## (100) tetragonal Cl4K2Mg surface in No. 139, slab thickness = 4.9 Å
PBE+D3(BJ) results
computed VBM–CBM gap: 4.7 eV

## MoWTe4, sheet
DFT (PBE) results
computed VBM–CBM gap: 0.0 eV

## (11-20) rhombohedral HgSSeZn surface in No. 160, slab thickness = 4.1 Å
r2SCAN meta-GGA results
computed VBM–CBM gap: 2.1 eV

## SiO2, (110) film, about 12 Å thick, with Se for the outermost O
PBE+D3(BJ) results
computed VBM–CBM gap: 2.7 eV